Relaxed structures from a DFT study of the aqueous cleavage of the Zr-O bond of Zr(OH)3-OZr(OH)3 (a cluster model of ZrO2) by OH⁻; 3 further explicit waters, hydrolysis

They can include metastable forms and fragments. Learned potentials proposed many of the starting structures.

The reactants' complex (13 H, 11 O and 2 Zr atoms, charge -1, singlet), relaxed in B3LYP-D4 in a continuum of water:
26
pbc="F F F"
O 2.138 -3.102 -0.954
Zr 1.323 -1.638 0.214
O 3.134 -0.816 0.712
O -0.553 -2.049 -0.714
O 0.16 -0.01 1.133
Zr -1.204 1.636 0.605
O 0.338 2.054 -0.811
O -0.512 2.696 2.186
O -2.801 0.812 1.59
O -2.31 3.106 -0.281
O 1.489 -0.098 -1.514
O -1.859 0.11 -1.021
O 1.107 -2.712 1.918
H 1.641 -3.701 -1.527
H 3.626 -0.17 0.187
H -1.361 -0.791 -0.935
H 1.042 0.803 -1.274
H 0.24 2.476 2.752
H -3.429 0.172 1.229
H 0.282 -0.032 2.094
H 0.136 2.625 -1.565
H -0.573 -2.604 -1.506
H 1.041 -0.402 -2.318
H -1.669 0.426 -1.917
H -1.992 3.702 -0.973
H 0.566 -2.49 2.688
